formula, symmetry, method, net moment [μB per atom]
BaPuO3 (barium plutonium oxide), Pm-3m, r²SCAN+rVV10, 0.00